Task: estimate the rev-vdW-DF2//r²SCAN+rVV10 result for the reaction H(surface) + 1/2 Cl2(g) → Cl(surface) + 1/2 H2(g) on (2×1)-reconstructed Si(100) with one H on every dimer atom after H→Cl exchange of 1.7 per nm² (A = 1.18 nm² per surface cell) (remark: r2SCAN+rVV10 missed its lab check on metals).
Answer: mean reaction energy between zero coverage and this coverage -1.71 eV

Task: estimate the r²SCAN+rVV10 result for the reaction N(g) → N(surface) on initially bare Al(110), after adsorbing 2.2 N per nm² (0.90 nm² cell) (remark: this method missed its lab check; a rebuilt layer, which a real surface needn't reach).
Answer: mean reaction energy between zero coverage and this coverage -6.35 eV

Q: What does HSE06//r²SCAN+rVV10 give for the reaction O(surface) + 2 HF(g) → 2 F(surface) + H2O(g) on restructured bare (001) surface of monoclinic HfO2 following exchange of 8.5 oxygen atoms per nm² for 2 F apiece (A = 1.05 nm² per surface cell) (remark: not checked against measurements; a rebuilt layer, which a real surface needn't reach)?
A: The mean reaction energy between zero coverage and this coverage is -1.85 eV and the avg. reaction energy, initial coverage 5.7 nm⁻², final coverage as stated is -1.19 eV.

Q: What does r²SCAN+rVV10 give for the reaction HCl(g) → HCl(surface, split or whole) on α-cristobalite SiO2(101) with 4.9 single silanols per nm², after adsorbing 2.5 HCl per nm² (1.63 nm² cell) (remark: not checked against measurements)?
A: The mean reaction energy between zero coverage and this coverage is -0.53 eV and the avg. reaction energy, initial coverage 1.2 nm⁻², final coverage as stated is -0.53 eV.

Task: estimate the RPBE//r²SCAN+rVV10 result for the reaction HI(g) → I(surface) + 1/2 H2(g) on bare Cu(111) following iodine adsorption, 1.5 × 10¹⁴ cm⁻² I added (A = 0.66 nm² per surface cell) (remark: r2SCAN+rVV10 missed its lab check).
Answer: mean reaction energy between zero coverage and this coverage -1.14 eV

Task: estimate the HSE06//r²SCAN+rVV10 result for the reaction O(surface) + F2(g) → 2 F(surface) + 1/2 O2(g) on initially bare amorphous Al2O3, after replacing 2.7 O per nm² by 2 F each (1.11 nm² cell) (remark: not checked against measurements; a rebuilt layer, which a real surface needn't reach; one patch of a glass that a learned potential made; the slab may be too thin).
Answer: mean reaction energy between zero coverage and this coverage -5.51 eV